Formula	Space group	Theory	Magnetization M [μB per atom]
Zr-Co-Ru-In compound ZrCoRuIn	F-43m	r2SCAN+rVV10	0.0